Simulation summary

According to HSE, SnSi2Ge6C in Cm, No. 8 has a computed band gap of 0.00 eV.